DFT results

At the DFT-PBEsol level, the band of the O-H stretch of weakly hydrogen-bonded OH bonded to Si and Y (one mode per cell) at the reacting site after the step Y-O-H* + HfCl4 → Y-O-HfCl3* + HCl (earlier: YCp3 binds at O-H and loses Cp as CpH, then H2O replaces the grafted group's Cp with OH, releasing CpH (twice)) on α-cristobalite SiO2(101) with a single-silanol density of 4.9 nm⁻² (cell area 1.6 nm²) (remark: not checked against measurements; another conformer than in r2SCAN+rVV10; one OH had gained or lost an atom beforehand, which the equation doesn't show; the product may have lower forms) shows an infrared intensity (per cell, field normal to the surface) of 370 km/mol.